Calculations on cubic AlCoCuNi [F-43m] with PW91 (remark: not the ground state) yield an electronic DOS in a window of about ±0.2 eV centered on the Fermi energy of 1.258 states/eV per atom, a Fermi velocity averaged over the Fermi surface of 2.303 10⁵ m/s, a spin polarisation in the vicinity of the Fermi level of -60.91 % and a highest spin moment of any atom of 0.880 Bohr magnetons.

Calculations on zinc-blende AlAs [F-43m] (+3% shear strain between [001] and [110]) with mBJ yield a hole effective mass mh* harmonically averaged over directions of 0.314 m_0.

Calculations on cubic ordered V3Ge0.5Si0.5 [Pm-3] with SevenNet-l3i5 (machine-learned potential) yield a cell volume per atom of 13.3 Å^3/atom.

Calculations on 211 MAX phase AlCNb2 with GGA-PBE yield a unit-cell edge length a of 3.116 Å, a lattice parameter c of 13.93 Å, a mass per unit volume of 6.374 g/cm^3, a mean nearest-neighbor separation of 2.358 Å, a minimum first-shell distance around Nb of 2.185 Å and a longest Nb bond length in the first coordination shell of 2.185 Å. Experimentally, AlCNb2 (P63/mmc) has a = 3.103, c = 13.83 Å and a density of 6.44 g/cm³ (ceramic).

With GGA-PBEsol, we obtain for WTi3Si2Ge2 [Pm] an enthalpy of formation of -0.41 eV atom⁻¹.

With LDA (VWN), we obtain for orthorhombic BN [Fmm2] (ε_[100] = +1.2%, uniaxial) a hole effective mass mh* harmonically averaged over directions of 0.908 m_0.

With GGA-PBE, we obtain for orthorhombic Hf2N2O [Cmc21] (in the Ti2N2O lattice) a static εr of 7.8.

Calculations on ZnSiO3 [C2/m] with MACE-MPA-0+D3(BJ) (machine-learned potential) yield an enthalpy of formation of -2.37 eV atom⁻¹. Experiment gives ZnSiO3 (phase not stated) a formation enthalpy of -1260 kJ/mol (298 K).